Simulation summary

Formula  System  Functional  Remark  ²⁹Si Fermi contact term [MHz]  ²⁹Si dipolar hyperfine coupling T (A∥ = a_iso + 2T) [MHz]
c-silicon  Se–vacancy pair, charge +1, spin 1/2, about Cs symmetry, nucleus: Si with 4 Si at 2.34 to 2.38 Å, 5.92 Å from the atom with the most spin, mean of 2 alike  PBEsol on HSE06 geometries  the isotropic part lacks core polarization  -15.0  -3.44